Computed values

crystal & space group & case & theory & remark & γ$_{surf}$ [J/m2] \\
\hline
CsNaHgF6 & P312 & (11-20) surface, 8.9 Å film & LDA & doubtful: it includes the strain energy of another functional's geometry & 0.3 \\
Sc4FeAl3 & P4/mmm & (110) surface, 6.8 Å film & SevenNet-0 (machine-learned potential) & - & 1.3 \\
Cu2CeSi2 & I4/mmm & (100) surface, 6.0 Å slab & r2SCAN+D3(BJ)+SOC & doubtful: it includes the strain energy of another functional's geometry & 2.1 \\
ordered PdGe$_{0.5}$Si$_{0.5}$ & No. 4 & (100) surface, film 9.8 angstroms in thickness & LDA & doubtful: it includes the strain energy of another functional's geometry & 0.9 \\
Rb$_{5}$Au$_{3}$O$_{2}$ & No. 55 & (100) surface, film 7.3 angstroms in thickness & GGA-PBEsol & - & 0.3 \\
TaRh3 & P63/mmc & (0001) surface, 4.4 Å film & PET-MAD-S 1.6 (machine-learned potential) & - & 2.5 \\
Sc3Zr & P4/mmm & (110) surface, 4.5 Å film & LDA & doubtful: it includes the strain energy of another functional's geometry & 1.4 \\
PbTe3 & P4/nmm & (100) surface, 6.7 Å film & GGA-PBEsol & - & 0.3 \\
Mg$_{3}$Au$_{2}$Zn$_{2}$ & No. 65 & (100) surface, film 10.1 angstroms in thickness & HSE06 & doubtful: it includes the strain energy of another functional's geometry & 1.0 \\
ZrNi4P2 & P42/mnm & (001) surface, 3.5 Å film & r2SCAN+rVV10 & doubtful: it includes the strain energy of another functional's geometry & 2.3 \\
CoIn$_{6}$Bi$_{2}$ & No. 189 & (10$\bar{1}$0) surface, film 6.9 angstroms in thickness & r²SCAN & - & 0.3 \\
Ca$_{2}$CdSb$_{2}$ & No. 36 & (100) surface, film 9.2 angstroms in thickness & PBEsol+D3(BJ) & doubtful: it includes the strain energy of another functional's geometry & 1.1 \\
Co4PdAl5 & P4/mmm & (110) surface, 6.0 Å film & r²SCAN & doubtful & 2.1 \\
tetragonal rutile vanadium dioxide & - & (100) surface, film 9.1 angstroms in thickness & LDA & doubtful: it includes the strain energy of another functional's geometry & 1.0 \\
Sc$_{3}$Pt$_{3}$CuGe$_{2}$ & No. 189 & (10$\bar{1}$0) surface, film 17.0 angstroms in thickness & GGA-PBEsol & - & 1.9 \\
YAuCuIn & F-43m & (110) surface, 9.5 Å film & rMS-RPBEl & doubtful: it includes the strain energy of another functional's geometry & 1.0 \\